Simulation summary

monoclinic Ni2GeSi (P2_1/m) by MS2 => D(E) averaged from about 0.2 eV below to about 0.2 eV above EF 0.281 states/eV per atom
omega-Hf by LAK => D(E) averaged from about 0.2 eV below to about 0.2 eV above EF 0.642 states/eV per atom, mean Fermi speed 2.971 10⁵ m/s
orthorhombic Ag5AuIn2 (C222) by LDA (remark: doubtful: the k-mesh, or the interpolation on it, may be too coarse) => D(E) averaged from about 0.2 eV below to about 0.2 eV above EF 0.293 states/eV per atom
tetragonal RhCuAl4 (P4/mmm) by GGA-PBEsol => D(E) averaged from about 0.2 eV below to about 0.2 eV above EF 0.452 states/eV per atom